First-principles data

We ran vdW-DF on a fluorite-type HgF2(110) slab (15.7 Å thick film) and found that its calculated lowest direct bandgap is 1.457 eV. When an orthorhombic Cd4ZnSe2Te3(010) slab (space group Imm2, orthorhombic) (6.6 Å thick film) is calculated with r2SCAN, the calculated lowest direct bandgap is 1.649 eV. When a monoclinic Y2ScIn3Se6(010) slab (space group C2/m, monoclinic) (12.0 Å thick film) is calculated with HISS, the calculated lowest direct bandgap is 1.842 eV. When a trigonal Cs2ThI6(0001) slab (space group P-3m1, trigonal) (6.8 Å thick film) is calculated with HSE06, the calculated lowest direct bandgap is 4.273 eV. We ran WC on a tetragonal Ba2GeO4(001) slab (space group I4/mmm, tetragonal) (19.4 Å thick film) (remark: doubtful) and found that its calculated lowest direct bandgap is 2.723 eV. When a tetragonal Rb2MgCl2I2(100) slab (space group I4/mmm, tetragonal) (12.7 Å thick film) is calculated with HISS+SOC, the calculated lowest direct bandgap is 4.404 eV. We ran HSE12 on rhombohedral Sr4HgPb2 (space group R-3m, rhombohedral) and found that its calculated lowest direct bandgap is 0.595 eV. When a thin film exposing the (110) face of Na2LiCoH6 (approx. thickness 7 Å, F instead of the outermost H) is calculated with PBEsol, the calculated lowest direct bandgap is 1.194 eV.